{"compound": "NaSb2NbO6", "space_group": "P4mm, #99", "system": "at 4 gigapascals", "method": "GW (G₀W₀@PBE)", "calculated electronic band gap [eV]": 1.2}
{"compound": "ordered Mg0.5Zn0.5GeO2", "space_group": "P3m1, #156", "system": "lattice parameters set to MgCd2ZnO4 values", "method": "PBEsol", "calculated electronic band gap [eV]": 1.0}
{"compound": "GaScYN3", "space_group": "P3m1, #156", "system": "lattice parameters set to YScInN3 values", "method": "B3LYP", "calculated electronic band gap [eV]": 2.4}
{"compound": "V2Sn2Te5", "space_group": "P-3m1, #164", "method": "rVV10", "calculated electronic band gap [eV]": 0.0}